DFT results

orthorhombic Ba2TeSe3 in No. 71, free holes by r2SCAN+SOC (remark: The undoped crystal's own electrons and holes change the coefficient by 10 μV/K or more up to 10²¹ per cm³ at 300 K, up to 10²¹ at 600 K and up to 10²¹ at 900 K, and the second set's often at heavier doping and lower temperature too. Those values, of which some even have their sign reversed, hang on the overlap, and on giving electrons and holes the same relaxation time. r2SCAN can close a real gap. HSE06 gives these bands no gap) → Seebeck coefficient at 600 K (doping 1e+18 per cm³) -1 μV/K, Seebeck coefficient at 600 K (doping 1e+19 per cm³) -1 μV/K, Seebeck coefficient at 600 K (doping 1e+20 per cm³) -2 μV/K, Seebeck coefficient at 600 K (doping 1e+21 per cm³) -10 μV/K
HfNF in P21/c by r²SCAN → electronic permittivity 5.18, ionic permittivity 16.0, refractive index 2.28, birefringence 0.595, reflectance below the gap 0.152, electronic polarisability 5.17 Å³ per formula unit
tetragonal BiOSe in No. 139 by r²SCAN (remark: without LO-TO splitting) → top optical phonon 398 cm-1
orthorhombic BaSrMnS3 in No. 62, absolute temperature 300 K by r2SCAN+rVV10 → lattice thermal conductivity within one 100 nm grain (a) 1.7 W/(m K), lattice thermal conductivity within one 100 nm grain (b) 2.4 W/(m K), lattice thermal conductivity within one 100 nm grain (c) 1.3 W/(m K)